First-principles data

clean GaAs(111)A-(2×2) surface, neutral Cd atom on Ga's site, 1.66 nm² cell by r²SCAN+rVV10 => mean length of the Cd atom's bonds to the host (in the top atomic layer) 2.59 Å, mean length of the Cd atom's bonds to the host (in the third atomic layer) 2.64 Å, mean length of the Cd atom's bonds to the host (in the fifth atomic layer) 2.57 Å